Simulation summary

MgAg2SiTe4 (Pnma, no. 62) was studied in HSE06, where its calculated band gap equals 1.28 eV.

SnGa2ZnN4 (I-42m, no. 121) was studied in r²SCAN, where its ρ_calc equals 6.37 g cm⁻³, its E_hull (compound itself excluded from the hull) equals 23 meV atom⁻¹ and its cohesive energy equals 4.04 eV/atom.

MgCs2GeTe4 (C2, no. 5) was studied in r²SCAN+rVV10, where its G-modulus equals 6 GPa and its E equals 16 GPa.

HgGe3Si4As2 (C2) was studied in r²SCAN+rVV10, where its G-modulus equals 49 GPa and its E equals 122 GPa.

Within r²SCAN, CaGeSi (P-6m2, no. 187) is found to have a width of the hyperbolic energy window of 0.25 eV, a chroma C* of 4, a L* of 80, an a* (CIE 1976 L*a*b*) of 3, a CIE 1976 colour parameter b* of 3 and a lowest of the three principal plasma energies of 3.76 eV.

NOPF6 (P1, no. 1) was studied in DD-r²SCANH, where its bandgap difference (lowest direct − fundamental, DD-r2SCANH) equals 0.07 eV.

Within r²SCAN+rVV10, Cs2Cd3Te4 (Pnma) (temperature: 100) is found to have a largest principal value of the r2SCAN BTE lattice thermal conductivity tensor at 100 K of 1.03 W/mK, a mean κ_lat at 100 K with no phonon–isotope scattering (r2SCAN phonon BTE) of 0.88 W/mK, a relative weight of four-phonon processes in the scattering of heat-conducting phonons at 100 K (r2SCAN Boltzmann transport) of 7.8 %, a phonon MFP at 50% of cumulative κL at 100 K from the Boltzmann transport equation with r2SCAN of 48.1 nm, an a-axis lattice thermal conductivity at 100 K (r2SCAN, phonon BTE) of 0.66 W/mK and a lattice thermal conductivity along the b axis at 100 K (BTE, r2SCAN) of 1.03 W/mK.

Within r²SCAN+rVV10, GaInN2 (Pmc21, no. 26) is found to have a bulk modulus B0 of 169 GPa.

Cd2HgSeS2 (Imm2, no. 44) was studied in HSE06, where its calculated band gap equals 1.21 eV.

MoLiO2 (R-3m, no. 166) (temperature: 300, grain: 20) was studied in Boltzmann equation in PET-OMat, on a structure that the potential relaxed and DFT didn't, where its phonon ⟨Γ/ω⟩ at 300 K (MLIP, BTE) equals 13.94 %.

Within r²SCAN, Cd2ZnO3 (Imm2) is found to have a V/N of 14.6 A^3/atom.

Zr2Se3 (C2/m) was studied in r²SCAN+rVV10, where its ρ_calc equals 6.09 g cm⁻³, its E_hull (compound itself excluded from the hull) equals 11 meV atom⁻¹, its cohesive energy equals 5.60 eV/atom and its density of states at the Fermi level equals 0.49 per eV per atom.

AuK2 (I4/mcm, no. 140) was studied in r²SCAN, where its bulk modulus B0 equals 11 GPa.

Within AMSET without the carriers' screening of phonons (r²SCAN's bands fitted to HSE06's, with spin-orbit coupling), GeSbTe (Pnna, no. 52) (temperature: 600, bands: hse06, carriers: electrons, doping: 19) is found to have an AMSET-calculated electron mobility μe at 600 K of 133 cm2/V·s, a μe (AMSET, 600 K, second-best axis) of 134 cm2/V·s, a fraction of electron scattering due to polar phonons in the pure crystal at 600 K of 92 %, an electron POP scattering rate at 600 K (undoped crystal) of 45.1 per ps, an electron drift mobility μ computed using AMSET at a carrier density of 10¹⁹ cm⁻³ and 600 K of 105 cm2/V·s and an electrical conductivity at an electron concentration of 10¹⁹ cm⁻³ and 600 K (AMSET) of 168 S/cm.

CrMnCsF7 (C2, no. 5) was studied in r²SCAN+U, where its calculated Eg^dir equals 1.95 eV.

Within r²SCAN, NaCu2VS4 (P-42m) is found to have an enthalpy of formation of -0.88 eV/atom.

Within anisotropic Eliashberg theory in r²SCAN, Ti4ScN5 (C2/m, no. 12) is found to have an anisotropic Eliashberg Tc with the r2SCAN functional (incl. SOC correction, if any) of 6.3 K.

Sr2GeMoO6 (P4/mmm, no. 123) was studied in r²SCAN+rVV10, where its ρ_calc equals 6.17 g cm⁻³, its E_hull (compound itself excluded from the hull) equals 65 meV atom⁻¹, its cohesive energy equals 5.71 eV/atom and its density of states at the Fermi level equals 0.23 per eV per atom.

KSbO5H4 (P4/m, no. 83) was studied in G0W0 from r²SCAN (with r²SCAN's spin-orbit coupling added), where its calculated lowest direct G₀W₀ quasiparticle gap including SOC equals 6.02 eV and its calculated Eg,dir − Eg (G0W0+SOC) equals 0.71 eV.

Be4Sr2BaSi4B4O21 (Pmn21, no. 31) was studied in r²SCAN, where its bulk modulus B0 equals 73 GPa.

Fe2BiSbO6 (R3, no. 146) was studied in r²SCAN+U, for one domain at 0 K, where its unsigned longitudinal piezoelectric modulus d in the c direction equals 23.4 pC/N.

Within r²SCAN, MgLi2Si (F-43m, no. 216) is found to have a ρ_calc of 1.71 g cm⁻³, an E_hull (compound itself excluded from the hull) of 18 meV atom⁻¹ and a cohesive energy of 2.65 eV/atom.

CuNaCs3SiAs3 (P-6, no. 174) was studied in r²SCAN+rVV10, where its V/N equals 30.9 A^3/atom.

ZnHfF6 (Fm-3m) was studied in PBE0, where its total (electronic + ionic) dielectric constant equals 6.3.

MoSe2 (P-6m2, no. 187) was studied in r²SCAN+rVV10, where its total magnetic moment per atom equals 0.00 μB/atom.

Within HSE06+D3, CdAg2GeO4 (Pmn21, no. 31) is found to have a total magnetic moment per atom of 0.00 μB/atom.

Within r²SCAN+U, V3Nb6O11 (P1, no. 1) is found to have a highest magnetic moment on any atom of 2.11 Bohr magnetons, a magnetization of 0.00 T and an E(lowest non-FM order) − E(FM) of -141 meV per magnetic atom.

AgGaSi2P4 (I-42m) was studied in HSE06+D3, where its calculated band gap equals 1.06 eV.

Within r²SCAN+rVV10, LiGe3N4 (Pbca, no. 61) is found to have a bulk modulus B0 of 130 GPa.

Y2W3O12 (C2/c) was studied in r²SCAN, where its bulk modulus B0 equals 80 GPa.

AuPd3Fe4 (I4/mmm, no. 139) was studied in r²SCAN, where its bulk modulus B0 equals 176 GPa.

Ba4RuH10 (Cmmm) was studied in r²SCAN with the gap of HSE06, with independent particles, where its k (film, λ = 193 nm) equals 0.88 and its film RI at 193 nm equals 2.23.